With GFN1-xTB (tight binding), we obtain for In3Ga2P5 (I-4m2) (remark: without LO-TO splitting) a highest zone-center phonon of 371 cm-1.
With PBEsol, we obtain for Mg6GaAl (Amm2) (remark: doubtful) a density of states within about 0.2 eV of the Fermi level of 0.459 states/eV per atom.
Calculations on rhombohedral As1 Au1 Ba2 (R-3m, #166) with BEEF-vdW yield a computed smallest direct gap of 0.742 eV.
Calculations on rhombohedral ordered Ga0.4Al0.6Sb (R3m, #160) (external pressure of 4 GPa) with HSE06 yield a computed band gap of 1.49 eV.
With rMS-RPBEl, we obtain for tetragonal Ca1 S2 (I4/mcm, #140) a formation energy of -1.31 eV/atom.
Calculations on tetragonal La1 Ni1 Sr2 (P4mm, #99) with PET-OMat-S (machine-learned potential) yield a shear modulus (Hill average) of 9.45 GPa, a Young's modulus (Hill average) of 25.09 GPa, an elastic constant C11 of 59.01 GPa, an elastic constant C12 of 8.14 GPa, an elastic constant C13 of 11.73 GPa and an elastic constant C33 of 39.91 GPa.
With r2SCAN, we obtain for rhombohedral Be2 Cd1 S5 Zn2 (R3m, #160) (+3% (11-20) biaxial strain, out-of-plane dimension fixed) (remark: without LO-TO splitting) a highest zone-center phonon of 592 cm-1.
With HISS, we obtain for MgScIrNi (F-43m) (remark: without LO-TO splitting) a highest zone-center phonon of 321 cm-1.
Calculations on monoclinic As1 B1 K3 P1 (Cc, #9) with BEEF-vdW yield an electron effective mass of 0.55 m_e.
Calculations on VRu2Zn (P4/mmm) (at 12 GPa) with r2SCAN yield a density of states within about 0.2 eV of the Fermi level of 0.602 states/eV per atom and a mean Fermi velocity of 3.874 10⁵ m/s.
With HSE06, we obtain for monoclinic Co1 In1 Mg2 Zn2 (C2/m, #12) a formation energy of 0.05 eV/atom.
With LDA, we obtain for cubic Cr1 Mo1 (Fd-3m, #227) a computed band gap of 0.00 eV.